Calculated properties

Calculations on Y5P [R-3m] with r2SCAN-L yield a density of states within about 0.4 eV of the Fermi level of 1.309 states/eV per atom.
Calculations on Cu2PtLa [R3m] with GGA-PBEsol yield a volume of 19 Å³/atom.
With GGA-PBEsol, we obtain for BiPt2CaSb [P21/m] a volume of 23 Å³/atom.
Calculations on SmLiSe2 [R-3m] with PET-OMat-S (machine-learned potential) yield a volume of 24 Å³/atom.
With GGA-PBEsol, we obtain for Sc2HfIn [P4/mmm] a formation energy of -0.3 eV/atom.
Calculations on Pt2FeCr [Pmm2] with LDA (remark: not the ground state) yield a density of states within about 0.4 eV of the Fermi level of 1.258 states/eV per atom, a spin polarisation near the Fermi level of -2.53 % and a largest spin moment on one atom of 3.124 μB.
With rSCAN, we obtain for GaAl2WHf2 [C2/m] (remark: doubtful: it includes the strain energy of another functional's geometry) a formation energy of -0.4 eV/atom.
Calculations on a two-dimensional (2D) nanosheet of Bi2Pb2S5 (two layers, parallel, S over a deeper S) with r2SCAN+rVV10 yield an electron affinity of 5.2 eV.
Calculations on wolframite-type MnMoO4 [P2/c] with GGA-PBEsol yield a magnetic moment of 0.8 μB/atom.
Calculations on GaAlCu2Co2Ru2 [P4mm] (1 + 1 superlattice) with LDA yield a density of states within about 0.4 eV of the Fermi level of 1.138 states/eV per atom, a spin polarisation near the Fermi level of -30.95 % and a largest spin moment on one atom of 1.041 μB.
Calculations on CrZnN2 [P63mc] with LDA yield a density of states within about 0.4 eV of the Fermi level of 0.129 states/eV per atom.
Calculations on CVMo [P-3m1] (2 + 2 superlattice) with r²SCAN yield a volume of 12 Å³/atom.
Calculations on Mg2PbSnSe2Te2 [P3m1] (2 + 2 superlattice) with r²SCAN yield a volume of 32 Å³/atom.
With PET-OMat-S (machine-learned potential), we obtain for PdPtSi [P4/nmm] a volume of 15 Å³/atom.
With HSE, we obtain for AuCsSeS [Pmc21] (2 + 2 superlattice) a volume of 32 Å³/atom.
With GGA-PBEsol, we obtain for AuCsS2 [P4/mbm] a volume of 28 Å³/atom.
Calculations on ZrCl2Br2 [P2/c] with LDA (remark: doubtful: it includes the strain energy of another functional's geometry) yield a formation energy of -1.9 eV/atom.
With GGA-PBEsol, we obtain for NiSiGe [P4/mmm] (2 + 2 superlattice) a volume of 14 Å³/atom.
With GGA-PBEsol, we obtain for Ga2AuAgS4 [P2221] (2 + 2 superlattice) a calculated band gap of 0.3 eV.
With PET-OMat-S (machine-learned potential), we obtain for Sc4Fe4Si3Ge [Pm] an elastic Debye temperature of 465.5 K.
Calculations on TiHfGe [P4/mbm] (1 + 1 superlattice) with PET-OMat-S (machine-learned potential) yield a shear modulus (Hill average) of 84.52 GPa, a Young's modulus (Hill average) of 208.3 GPa, a Poisson's ratio (Hill average) of 0.232, a longitudinal speed of sound in a polycrystal of 5.134 km/s, a transverse speed of sound in a polycrystal of 3.032 km/s and an elastic Debye temperature of 381.6 K.
Calculations on ZrSnSi2O8 [I-4] (1 + 1 superlattice) with SCAN yield an onset of strong absorption (10 per μm) of 4.432 eV, a reflectance at 589 nm of 11.87 %, a refractive index at 589 nm of 2.051, an extinction coefficient at 589 nm of 0.000, a refractive index at 193 nm of 2.303 and an extinction coefficient at 193 nm of 0.502.
With GGA-PBEsol, we obtain for InScN2 [P-4m2] (1 + 1 superlattice) a mean electronic relative permittivity of 6.888 and a long-wavelength refractive index (mean over directions) of 2.624.
With SevenNet-0 (machine-learned potential), we obtain for Rh2Ti3Zr3Hf4 [R-3m] (1 + 1 superlattice) a volume of 20 Å³/atom.